Crystal & Space group & System & Functional & Minimum Ar-Zr distance [Å] & Minimum Ar-Si distance [Å] & Ar–vacancy distance (vacancy on the nearest ideal Si site) [Å] \\
\hline
zirconium disilicide (ZrSi$_{2}$) & Cmcm & diffusion of interstitial Ar, Ar on the Si site with that atom kicked out in the ground state, at the highest saddle point for 3D diffusion, where Ar has 3 Zr and 7 Si neighbors and host Si is off-lattice & r2SCAN & 2.47 & 2.53 & 1.50 \\